O vacancy with 2 added F atoms near the amorphous SiO2/amorphous InGaZnO4 interface, depth in a-SiO2 = 0.3 Å, relative to interface 1 by r2SCAN (remark: one site in one model; a nearby site is lower; a lower state of another sort isn't counted; its depth differs with its charge; not checked against measurements) => binding energy (positive if bound) relative to 2 free F atoms (Fermi level at mid-gap of amorphous InGaZnO4) 8.23 eV, binding energy (positive if bound) relative to 2 free F atoms (Fermi level at the CBM of amorphous InGaZnO4) 9.74 eV
O vacancy with 2 added F atoms near the amorphous HfO2/amorphous SiO2 interface, depth in a-SiO2 = 0.8 Å, relative to interface 1 by HISS (remark: one site in one model; not checked against measurements) => binding energy (positive if bound) relative to 2 free F atoms (charge 0 before and after) 9.14 eV, binding energy (positive if bound) relative to 2 free F atoms (Fermi level at mid-gap of amorphous HfO2) 9.14 eV, binding energy (positive if bound) relative to 2 free F atoms (Fermi level at the CBM of amorphous HfO2) 9.14 eV
N vacancy with 2 F atoms added near the interface between Al2SiO5 and GaN(0001), in the GaN, 1.5 Å away from interface 1 with Al2SiO5, gallium face (0001) by r2SCAN (remark: one site in one model; the defect moves or rebonds away from this site; not checked against measurements) => binding energy (positive if bound) relative to 2 free F atoms (charge +1 before and after) 9.21 eV, binding energy (positive if bound) relative to 2 free F atoms (Fermi level at the CBM of GaN) 9.21 eV
V_O carrying 2 extra F atoms near the SiO2 interface with the polar faces of Al0.25Ga0.75N, 1.0 Å into amorphous SiO2 from interface 1 (metal-polar Al0.25Ga0.75N(0001)/SiO2) by HISS (remark: one site in one model; not checked against measurements) => binding energy (positive if bound) relative to 2 free F atoms (charge +1 before and after) 9.17 eV, binding energy (positive if bound) relative to 2 free F atoms (charge 0 before and after) 11.85 eV, binding energy (positive if bound) relative to 2 free F atoms (Fermi level at the CBM of Al0.25Ga0.75N) 11.59 eV
an O vacancy with added 2 F near the interface of HfO2 on GaN(0001), 0.8 Å into the amorphous HfO2 from interface 1, the Ga face, (0001), of GaN against HfO2 by HSE06 (remark: one site in one model; includes a wider rearrangement of the stack; a lower structure may be missing; not checked against measurements) => binding energy (positive if bound) relative to 2 free F atoms (Fermi level at the VBM of GaN) 6.49 eV, binding energy (positive if bound) relative to 2 free F atoms (Fermi level at mid-gap of GaN) 9.70 eV
near-interface O vacancy complexed with 2 F atoms at a-HfO2/monolayer WS2, depth in a-HfO2 = 1.1 Å, relative to interface 1 by HSE06+D3(BJ) (remark: one site in one model; the defect moves or rebonds away from this site; a lower structure may be missing; not checked against measurements) => binding energy (positive if bound) relative to 2 free F atoms (Fermi level at the VBM of monolayer WS2) 6.48 eV, binding energy (positive if bound) relative to 2 free F atoms (Fermi level at mid-gap of monolayer WS2) 8.55 eV, binding energy (positive if bound) relative to 2 free F atoms (Fermi level at the CBM of monolayer WS2) 10.62 eV
N vacancy with 2 F atoms added near the interface between Al2O3 and GaN(0001), in the GaN, 1.5 Å away from interface 1 with Al2O3, gallium face (0001) by HSE06 (remark: one site in one model; the defect moves or rebonds away from this site; includes a wider rearrangement of the stack; a lower state of another sort isn't counted; not checked against measurements) => binding energy (positive if bound) relative to 2 free F atoms (Fermi level at the VBM of GaN) 5.28 eV
N vacancy with 2 F atoms added near the interface between SiO2 and GaN(1-100), located in GaN, interface 1 at a distance of 0.5 Å by HISS (remark: one site in one model; its depth differs with its charge; not checked against measurements) => binding energy (positive if bound) relative to 2 free F atoms (charge -1 before and after) 10.31 eV, binding energy (positive if bound) relative to 2 free F atoms (Fermi level at the CBM of GaN) 10.31 eV
near-interface O vacancy complexed with 2 F atoms at a-HfO2/monolayer MoS2, depth in a-HfO2 = 1.1 Å, relative to interface 1 by r2SCAN+rVV10 (remark: one site in one model; the defect moves or rebonds away from this site; a lower structure may be missing; not checked against measurements) => binding energy (positive if bound) relative to 2 free F atoms (Fermi level at the VBM of monolayer MoS2) 6.89 eV, binding energy (positive if bound) relative to 2 free F atoms (Fermi level at mid-gap of monolayer MoS2) 8.62 eV, binding energy (positive if bound) relative to 2 free F atoms (Fermi level at the CBM of monolayer MoS2) 10.35 eV